We ran DLPNO-CCSD(T)/CBS//B3LYP-D4 plus ωB97M-V/SMD solvation with no outer waters and a literature proton hydration energy on the reaction [MoO$_2$F$_3$(H$_2$O)]⁻(aq) ⇌ [MoO$_2$F$_3$(OH)]²⁻(aq) + H⁺(aq) (remark: the same calculation in ωB97M-V/SMD missed its lab check; the method's mean absolute error on like measurements is 4.4 log units) and found that its pKa at 25 °C is 12.2.

We ran r2SCAN-D4/SMD//B3LYP-D4 with 12 explicit outer waters on the acid dissociation [CeF(H₂O)₇]²⁺ ⇌ [CeF(OH)(H₂O)₆]⁺ + H⁺ in water (remark: the same calculation in ωB97M-V/SMD missed its lab check; the method's mean absolute error on like measurements is 2.6 log units; a structure keeps a stray imaginary mode; Ce's f orbital was held fixed, which can move it by several kJ/mol) and found that its pKa at 25 °C is 6.7.

When the protolytic equilibrium [SbF$_2$(OH)(H$_2$O)$_2$] ⇌ H⁺ + [SbF$_2$(OH)$_2$]⁻ + H$_2$O in aqueous medium is calculated with ωB97M-V/C-PCM//B3LYP-D4 with no outer waters and a literature proton hydration energy (remark: the same calculation in ωB97M-V/SMD missed its lab check), the pKa at 25 °C is 2.2.

When the aqueous equilibrium [Bi(NH3)2(H2O)6]³⁺ ⇌ [Bi(NH3)2(OH)(H2O)3]²⁺ + 2 H2O + H⁺ is calculated with ωB97M-V/SMD//B3LYP-D4 with no outer waters and a literature proton hydration energy (remark: this method missed its lab check; the method's mean absolute error on like measurements is 4.1 log units), the pKa at 25 °C is -4.9 and the standard Gibbs energy of reaction at 25 °C is -27.8 kJ/mol.

We ran r2SCAN-D4/SMD//B3LYP-D4 with no outer waters and a literature proton hydration energy on the aqueous equilibrium [Si(C2H3O2)(OH)4]⁻ ⇌ [SiO2(C2H3O2)(OH)]²⁻ + H2O + H⁺ (ligand, in any protonation state: acetate) (remark: the same calculation in ωB97M-V/SMD missed its lab check; the method's mean absolute error on like measurements is 4.0 log units) and found that its pKa at 25 °C is 25.3.

When the loss of H⁺ from [Ce(C$_5$H$_7$O$_2$)(H$_2$O)$_6$]²⁺ to form [Ce(C$_5$H$_7$O$_2$)(OH)(H$_2$O)$_5$]⁺ in aqueous solution (ligand, in any protonation state: acetylacetonate) is calculated with ωB97M-V/SMD//B3LYP-D4 with 12 explicit outer waters (remark: this method missed its lab check; the method's mean absolute error on like measurements is 1.6 log units), the pKa at 25 °C is 8.9 and the standard Gibbs energy of reaction at 25 °C is 50.7 kJ/mol.

When the aqueous equilibrium [Zn(C3H4N2)(H2O)5]²⁺ ⇌ [Zn(C3H4N2)(OH)(H2O)3]⁺ + H2O + H⁺ (ligand, in any protonation state: imidazole) is calculated with LC-ωPBE-D3(BJ)/SMD//B3LYP-D4 with no outer waters and a literature proton hydration energy (remark: the same calculation in ωB97M-V/SMD missed its lab check; the method's mean absolute error on like measurements is 4.1 log units), the pKa at 25 °C is 7.7.

We ran ωB97M-V/SMD//B3LYP-D4 with 12 explicit outer waters on the aqueous equilibrium C6H16NO3⁺ ⇌ C6H15NO3 + H⁺ (ligand, in any protonation state: triethanolamine) (remark: the method's mean absolute error on like measurements is 1.1 log units) and found that its pKa at 25 °C is 10.2 and its standard Gibbs energy of reaction at 25 °C is 58.2 kJ/mol.

When the solution-phase equilibrium [Cd(H$_2$O)$_7$]²⁺ ⇌ [Cd(OH)(H$_2$O)$_5$]⁺ + H⁺ + H$_2$O (solvent: water) is calculated with ωB97M-V/SMD//B3LYP-D4 with 12 explicit outer waters (remark: this method missed its lab check; the method's mean absolute error on like measurements is 1.6 log units), the pKa at 25 °C is 8.2 and the standard Gibbs energy of reaction at 25 °C is 46.8 kJ/mol.

We ran PBE0-D3(BJ)/SMD//B3LYP-D4 with no outer waters and a literature proton hydration energy on the loss of H⁺ from [Pt(NH$_3$)$_2$(H$_2$O)$_2$]²⁺ to form [Pt(NH$_3$)$_2$(OH)(H$_2$O)]⁺ in aqueous solution (remark: the same calculation in ωB97M-V/SMD missed its lab check; the method's mean absolute error on like measurements is 4.1 log units) and found that its pKa at 25 °C is 3.5.

We ran LC-ωPBE-D3(BJ)/SMD//B3LYP-D4 with no outer waters and a literature proton hydration energy on [Ga(NH$_3$)$_3$(H$_2$O)$_3$]³⁺(aq) ⇌ [Ga(NH$_3$)$_3$(OH)(H$_2$O)$_2$]²⁺(aq) + H⁺(aq) (remark: the same calculation in ωB97M-V/SMD missed its lab check; the method's mean absolute error on like measurements is 4.1 log units) and found that its pKa at 25 °C is 0.8.

We ran r2SCAN-D4/SMD//B3LYP-D4 with no outer waters and a literature proton hydration energy on the aqueous equilibrium [Fe(C4H5O6)(H2O)4]²⁺ ⇌ [Fe(C4H4O6)(H2O)4]⁺ + H⁺ (ligand, in any protonation state: L-tartrate) (remark: the same calculation in ωB97M-V/SMD missed its lab check; the method's mean absolute error on like measurements is 4.0 log units) and found that its pKa at 25 °C is -8.0.